DyPtIn (P-62m) by DFT (r2SCAN) => bulk modulus 112 GPa